At the DFT-r2SCAN level, BiSiF7 [P2_1] (at a temperature of 300 K) shows a lattice thermal conductivity along the a axis of 1.1 W/(m·K), a lattice thermal conductivity κl in the b direction of 1.3 W/(m·K) and a lattice part of the thermal conductivity along c of 0.99 W/(m·K). According to DFT-r2SCAN, CsCuO2 [Cmcm] (at 300 K) has a lattice thermal conductivity along the a axis of 1.1 W/(m·K), a lattice thermal conductivity κl in the b direction of 1.1 W/(m·K) and a lattice part of the thermal conductivity along c of 12 W/(m·K). At the DFT-r2SCAN level, VScO4 [Cmcm] (at a temperature of 600 K) shows a κL of 5.0 W/(m·K), an isotopically pure lattice thermal conductivity of 5.0 W/(m·K), a lattice thermal conductivity κL for 100 nm grains of 4.1 W/(m·K), a lattice thermal diffusivity (D_lat) of 1.7 mm²/s, a constant-volume heat capacity of 2.88 MJ/(m³ K) and a heat-capacity-weighted anharmonic phonon linewidth as a percentage of frequency of 3.3. At the DFT-r2SCAN level, Cu3BiSe4 [Pmn2_1] (at a temperature of 300 K) (remark: metallic, and in good metals electrons carry most of the heat; the lattice part leaves out scattering by electrons, so may be too high) shows a lattice thermal conductivity along the a axis of 1.4 W/(m·K), a lattice thermal conductivity κl in the b direction of 1.1 W/(m·K) and a lattice part of the thermal conductivity along c of 1.4 W/(m·K). According to DFT-r2SCAN, Ga2ZnS4 [P-42m] (at a temperature of 300 K) has a lattice thermal conductivity along the a axis of 17 W/(m·K), a lattice thermal conductivity κl in the b direction of 17 W/(m·K) and a lattice part of the thermal conductivity along c of 14 W/(m·K). According to DFT-r2SCAN, IrSrBa2O6 [C2/m] (at a temperature of 300 K) has a lattice thermal conductivity along the a axis of 1.1 W/(m·K), a lattice thermal conductivity κl in the b direction of 1.0 W/(m·K) and a lattice part of the thermal conductivity along c of 1.1 W/(m·K). At the DFT-r2SCAN level, Al2ZnSe3S [P1] (at a temperature of 600 K) shows a κL of 4.9 W/(m·K), an isotopically pure lattice thermal conductivity of 5.0 W/(m·K), a lattice thermal conductivity κL for 100 nm grains of 2.8 W/(m·K), a lattice thermal diffusivity (D_lat) of 2.9 mm²/s, a constant-volume heat capacity of 1.72 MJ/(m³ K) and a heat-capacity-weighted anharmonic phonon linewidth as a percentage of frequency of 2.3. At the DFT-r2SCAN level, Zn2SnGeN4 [I-4] (at 600 K) shows a lattice thermal conductivity along the a axis of 20 W/(m·K), a lattice thermal conductivity κl in the b direction of 20 W/(m·K) and a lattice part of the thermal conductivity along c of 20 W/(m·K).